Crystal, Case, Method, Remark, Hf 4f CLS vs. mean BE in a-HfO2 at 3–5.5 Å from the metal [eV], Initial-state contribution to the Hf 4f core-level shift relative to the mean line in the amorphous HfO2 at 3 to 5.5 Å from the metal [eV], Final-state term of ΔE_B(Hf 4f) relative to the mean line 3–5.5 Å from the metal in a-HfO2 [eV]
amorphous HfO2 between Pt(111) electrodes, Hf atom (bonded to 7 O at 2.06 to 2.76 Å; 4.0 Å into the amorphous HfO2 from the electrode's outer plane) in a stack, PBEsol ΔSCF on r²SCAN geometries, "atoms' shifts narrowly missed their lab check; one small model of the interface; the stack has a lower, rebuilt form; the shift's zero is unsure by a few tenths of an eV; the frozen core made Hf's shifts 21% too large in test molecules", 0.01, 0.06, -0.05